Computed values

With r²SCAN, we obtain for HfCo3 (space group Pm-3m) a density of states within about 0.2 eV of the Fermi energy of 0.947 states/eV per atom, a Fermi velocity averaged over the Fermi surface of 2.593 10⁵ m/s, a spin polarization P close to the Fermi level of -94.01 % and a maximum spin magnetic moment on a single atom of 1.177 μB.

Calculations on Mg2TeO5 (space group Cmcm) with rMS-RPBEl yield a volume per atom of 12.7 Å³ per atom.